Computed values

According to r2SCAN+rVV10, an M-phase (P21/c) Hf0.5Zr0.5O2 (101) film with 3 layers of metal ions and vacuum on both sides (Hf and Zr in alternate planes, bare) (remark: not checked against measurements; the film left that phase as it relaxed, and what it became depends on the search; the k-mesh can miss a band edge) has an ionisation energy (face with the higher vacuum level) of 8.14 eV, an ionisation energy (face with the lower vacuum level) of 8.08 eV, an electron affinity (face with the higher vacuum level) of 3.67 eV, an electron affinity (face with the lower vacuum level) of 3.61 eV and a theoretical band gap (counting any surface states) of 4.47 eV.

At the HSE06 on r2SCAN+rVV10 geometries level, an M-phase (P21/c) ZrO2 (100) film with 6 layers of metal ions and vacuum on both sides (1×2 cell, bare) (remark: this method missed its lab check; the k-mesh can miss a band edge) shows an ionisation energy (from the bulk band edge, mean of both faces) of 8.52 eV.

At the HSE06 on r2SCAN+rVV10 geometries level, a free-standing (101) film of 8 cation layers cut from polar orthorhombic (Pca21) HfO2 (polar axis c, with 2 × (OH⁻ added on the positive face and H⁺ added on the negative face) per 36 Å² cell) (remark: not checked against measurements; sensitive to the arrangement of H; the k-mesh can miss a band edge) shows an ionisation energy (polarization's positive face) of 5.86 eV, an ionisation energy (polarization's negative face) of 5.86 eV, an electron affinity (polarization's positive face) of 1.25 eV, an electron affinity (polarization's negative face) of 1.25 eV and a theoretical band gap (counting any surface states) of 4.61 eV.